According to DFT (r2SCAN), an O atom (bonded to 3 In and 1 Ga; 3.63 Å from the defect) at interstitial H (charge -1; as a hydroxyl; nearest metals Ga at 2.4 Å, In at 2.5 Å, Zn at 2.6 Å, In at 2.6 Å and Ga at 3.5 Å) in amorphous InGaZnO4 (cooled at 3 K/ps) (remark: such values missed their lab check; a learned potential made the glass; metals trap two of the electrons, and in HSE06 such forms are almost never as stable as charge +1; includes a lasting rearrangement of the glass) has a ¹⁷O NMR quadrupolar coupling parameter C_Q of 2.63 MHz and a ηQ of 0.83.

According to DFT (PBEsol), the band of the scissor of OH2 bonded to Ga (the higher in wavenumber of 2 such; one mode per cell) on GaN(0001) with OH and H2O coadsorbed in a 3:1 ratio and occupying all top-layer Ga sites (1.0 nm² cell) (remark: the slab has an unscreened polarization field) has a harm. freq. of 1492 cm⁻¹.

According to r²SCAN with HSE06 band edges, the ruthenium interstitial (Ru_i) in boron nitride [F-43m] (remark: a lower state may be missing; less sure for a partly filled d or f shell; an unsure finite-size correction; a charge may not be stable; the host's gap may be too narrow) has a trap level Et − Ev (2+/+) of 3.68 eV and a trap depth Ec − Et (2+/+) of 2.11 eV.

According to harmonic transition-state theory on RPBE//rev-vdW-DF2, the elementary step HCl_ad → Cl_ad + H_ad on the Rh(111) surface in the presence of 7.9 coadsorbed CO per nm² (1.01 nm² cell) has a log10 kb (s⁻¹ per site, unit coverages) at 300 °C of 5.7.

At the r²SCAN+rVV10 level, O-doped wurtzite Al0.75Sc0.25N with O on 6.25% of anion sites and charge-compensating vacancies on 2.08% of cation sites ((0001) film at +2% biaxial strain, one quasi-random Al35Sc12N45O3 cell, single domain) shows a piezoelectric tensor component e33 at fixed internal coordinates of -0.36 C m⁻², an internal-strain contribution to the piezoelectric constant e33 of 2.93 C m⁻² and an unrelaxed-ion elastic constant C33 of 359 GPa.

At the ωB97M-V/C-PCM//B3LYP-D4 with no outer waters and a literature proton hydration energy level, the reaction [Ni(C2H5O7P2)(H2O)4]⁻(aq) ⇌ [Ni(C2H4O7P2)(H2O)4]²⁻(aq) + H⁺(aq) (ligand, in any protonation state: 1-hydroxyethane-1,1-diphosphonate) (remark: the same calculation in ωB97M-V/SMD missed its lab check) shows a dissociation constant (pKa, 25 °C) of 12.8.

According to HSE06-D3//r²SCAN+rVV10, clean amorphous HfO2 with adsorbed SiH4 (coverage 0.84 per nm², intact) (remark: not checked against measurements; one small patch, and a learned potential made the glass; at best metastable, as a reacted form is lower in r2SCAN+rVV10) has an adsorbate binding energy Eb (more negative = stronger binding) of -1.04 eV.

According to rev-vdW-DF2, the dissociation of adsorbed CO into adsorbed C and O atoms on Mo(110) with 7.1 preadsorbed CO per nm² (1.12 nm² cell) (remark: this method missed its lab check on clean surfaces' barriers; the layer rearranges into a higher form than its reference, and a lower one may exist; the barrier may be too high, as the path starts above the reactants' lowest state) has an Ea,rev (from separately adsorbed products) of 2.79 eV.

According to DFT (r2SCAN), V_Al–V_Ta complex in tantalum trialuminide [I4/mmm] (D022 structure) (remark: this method missed its lab check on diffusion in compounds) has an E_f,eff (300 °C, stoichiometric composition) of 2.91 eV.

According to DD-PBE0, vacant O site in amorphous In–Ga–Zn oxide (In:Ga:Zn = 10:1:1) (Fermi level at the conduction band minimum, against ½O2) (remark: a learned potential made the glass; not checked against measurements) has a standard deviation among samples of the sum E_f(most stable site) + long-range Em, charge +2 of 0.22 eV.

At the r²SCAN + spin-orbit coupling + Boltzmann transport with a constant mean free path level, Mg3Au [P-3c1] (r2SCAN structure) (remark: the same calculation in r2SCAN missed its lab check; a component's sign depends on the scattering that is assumed) shows a weak-field ordinary Hall coefficient at 295 K with the magnetic field along the a axis of 1.08 ×10⁻¹⁰ m³/C, a RH (ordinary, B → 0, B ∥ c, T = 295 K, negative if electron-like) of 2.09 ×10⁻¹⁰ m³/C and an ordinary RH at 295 K (low-field limit, directional average, negative if electron-like) of 1.42 ×10⁻¹⁰ m³/C.

According to r²SCAN on r²SCAN+rVV10 geometries, one N2 molecule in bridged organosilica glass (SiCOH) with 25% CH2 and 75% O bridges (simulated as Si32C16O48H32) (at one cell's lowest site, centred 2.76 Å from the nearest atom of the undisturbed glass, closest contact N to H 2.59 Å) (remark: not checked against measurements; the glass is a bond-switching model) has a gas insertion energy E_ins (w.r.t. the free gas, negative for binding) of -0.08 eV.

At the r²SCAN+rVV10 level, ZrO2:Ti (Pca2₁, Ti on 6.25% of cation sites) ((001) film at 0% biaxial strain, one quasi-random Zr30Ti2O64 cell, uniform polarization reversal with oxygen crossing the cation planes, through Pbcm) shows a mean distance moved by the anions relative to the cations of 0.710 Å and a path-averaged effective charge of an anion of -2.02 e.

At the PBEsol on r²SCAN+rVV10 geometries level, rock-salt MgO with 2 Be for Mg in 16 formula units (one quasi-random cell, (111) film at +1% biaxial strain, space group P1, pseudocubic axes a ≤ b ≤ c) (remark: this method missed its lab check) shows an electronic dielectric constant along a of 3.19, an ε∞ along b of 3.19 and a high-frequency dielectric constant along c of 3.21.

At the r²SCAN-D4//ωB97X-D3(BJ) level, the gas-phase electron-impact dissociative ionization e + SnCl2I2 → SnClI2⁺ + Cl + 2e (remark: not checked against measurements) shows a thermochemical onset at 0 K of 11.39 eV.

According to r²SCAN+rVV10//rev-vdW-DF2, solid Rh(nbd)(C5H5) (molecular crystal, space group C2/c, 8 formula units per primitive cell, hypothetical packing copied from the Co analogue, an ordered model of a disordered crystal) (remark: the same calculation in rev-vdW-DF2 missed its lab check on differences between like compounds) has a sublimation energy excluding zero-point and thermal contributions of 98.6 kJ mol⁻¹ and an enthalpy of sublimation at 298 K, estimated as the static sublimation energy minus 2RT of 93.6 kJ mol⁻¹.